First-principles data

formula	symmetry	case	method	result
HfZrMoAu	F-43m	-	DFT-HSE06	electronic density of states near the Fermi level (within about 0.2 eV) 0.689 states/eV per atom; mean Fermi velocity ⟨vF⟩ 4.644 10⁵ m/s; modulus of rigidity (Hill average) 58.99 GPa; E_VRH 157.9 GPa; elastic stiffness coefficient c11 228.1 GPa; elastic stiffness coefficient c12 130.1 GPa
Au2HgGeTe4	I-42m	-	TPSS	electronic density of states near the Fermi level (within about 0.2 eV) 0.134 states/eV per atom
MgTaNi2	Fm-3m	in the unit cell of MgTaRu2	WC	electronic density of states near the Fermi level (within about 0.2 eV) 0.930 states/eV per atom; mean Fermi velocity ⟨vF⟩ 3.103 10⁵ m/s; highest spin magnetic moment among all atomic sites 0.000 μB
Au2SbTe	P-6m2	-	LDA (VWN)	electronic density of states near the Fermi level (within about 0.2 eV) 0.462 states/eV per atom